crystal & space group & method & result \\
\hline
Ga$_{2}$PdRh$_{2}$ & P4/mbm & r²SCAN & average Bader charge of Rh -0.51 e; average Bader charge of Pd -0.19 e; average Bader charge of Ga 0.60 e \\
RhNiAs & Pnma & r²SCAN & average Bader charge of Ni 0.14 e; average Bader charge of Rh -0.06 e; average Bader charge of As -0.08 e \\
W$_{2}$CaB$_{6}$ & Immm & r²SCAN & average Bader charge of Ca 1.38 e; average Bader charge of W 1.01 e; average Bader charge of B -0.57 e \\
UCu$_{2}$K$_{2}$Te$_{4}$ & C2/m & r2SCAN+rVV10 & average Bader charge of K 0.79 e; average Bader charge of Cu 0.21 e; average Bader charge of U 1.73 e; average Bader charge of Te -0.93 e \\
C$_{6}$H$_{14}$N$_{2}$O$_{2}$Si & P-1 & r2SCAN+rVV10 & average Bader charge of N -0.74 e; average Bader charge of H -0.05 e; average Bader charge of Si 3.05 e; average Bader charge of C 0.21 e; average Bader charge of O -1.05 e \\
AgCu2IrCl8 & P-1 & r2SCAN+U & average Bader charge of Ag 0.78 e; average Bader charge of Cu 0.76 e; average Bader charge of Ir 1.18 e; average Bader charge of Cl -0.44 e \\
ZrHfCSe & P-6m2 & r²SCAN & average Bader charge of Hf 1.83 e; average Bader charge of Zr 1.74 e; average Bader charge of C -2.26 e; average Bader charge of Se -1.31 e \\
C$_{22}$H$_{32}$N$_{8}$O$_{10}$PtS$_{4}$ & P-1 & r2SCAN+rVV10 & average Bader charge of N -1.32 e; average Bader charge of H 0.29 e; average Bader charge of Pt 0.25 e; average Bader charge of C 0.59 e; average Bader charge of O -1.22 e; average Bader charge of S 0.02 e \\
Cu$_{4}$Er$_{3}$Ge$_{4}$ & Immm & r²SCAN & average Bader charge of Er 1.59 e; average Bader charge of Cu -0.24 e; average Bader charge of Ge -0.95 e \\
AlPd$_{5}$Ni$_{2}$ & Pbam & r²SCAN & average Bader charge of Ni 0.32 e; average Bader charge of Pd -0.53 e; average Bader charge of Al 2.00 e \\
KPd2P2 & C2/m & r²SCAN & average Bader charge of K 0.82 e; average Bader charge of Pd -0.12 e; average Bader charge of P -0.29 e \\
Al$_{2}$Pd$_{5}$ & Ibam & r²SCAN & average Bader charge of Pd -0.76 e; average Bader charge of Al 1.91 e \\